Calculated properties

Q: What does transition-state theory on ωB97M-V//PBE0-D3(BJ) give for the gas-phase reaction BiH2(NHMe) → BiH3 + HN=CH2 (remark: not checked against measurements)?
A: The log10 of the high-pressure-limit unimolecular rate constant k∞ in s⁻¹ at 200 °C is -18.6, the log10 of the high-pressure-limit unimolecular rate constant k∞ in s⁻¹ at 300 °C is -13.0 and the log10 of the high-pressure-limit unimolecular rate constant k∞ in s⁻¹ at 400 °C is -9.1.

Task: estimate the transition-state theory on ωB97M(2)//PBE0-D3(BJ) result for the gas-phase reaction Ti(iPr)4 → TiH(iPr)3 + propene (remark: not checked against measurements; the saddle lies below the separated products).
Answer: log10 of the high-pressure-limit unimolecular rate constant k∞ in s⁻¹ at 200 °C -0.2, log10 of the high-pressure-limit unimolecular rate constant k∞ in s⁻¹ at 300 °C 2.1 and log10 of the high-pressure-limit unimolecular rate constant k∞ in s⁻¹ at 400 °C 3.8